Computed values

[r²SCAN] amorphous InGaZnO4 of low density (4.75 g/cm³), O atom (bonded to 2 In and 2 Zn; 2.73 Å from the defect) at an O vacancy (charge +2; the missing O was bonded to 1 In, 1 Ga and 1 Zn; nearest metals Zn at 1.7 Å, In at 2.3 Å, Ga at 2.3 Å, Ga at 3.3 Å and Zn at 3.5 Å) (remark: such values missed their lab check; a learned potential made the glass): quadrupole coupling C_Q of ¹⁷O = 2.73 MHz, field-gradient asymmetry η = 0.30